InGaZnO₄ in the amorphous phase, Zn atom (bonded to 5 O; 3.60 Å from the defect) at an O vacancy holding one H (charge -1; as H on metal; the missing O was bonded to 3 In and 1 Ga; nearest metals Ga at 1.5 Å, Zn at 1.9 Å, Ga at 2.2 Å, Zn at 3.2 Å and Ga at 3.3 Å) by r²SCAN (remark: such values missed their lab check; a learned potential made the glass; metals trap two of the electrons, and in HSE06 such forms are almost never as stable as charge +1) => quadrupole coupling C_Q of ⁶⁷Zn 17.7 MHz, field-gradient asymmetry η 0.31
(101) surface of α-cristobalite SiO₂ with 4.9 Q³ silanols per nm², reaction O-AlMe2* + OH → O-AlMe(OH)* + Me (ligand's substitution by a radical; following O-H* + AlMe3 → O-AlMe2* + CH4; the grafted Al is bonded to one O and one OH of the surface), in-plane supercell area of 1.63 nm² by rev-vdW-DF2//r²SCAN+rVV10 (remark: not checked against measurements; an electron probably moves on adsorption; the surface has already gained unpaired spins) => activation barrier (from the adsorbed state) 0.15 eV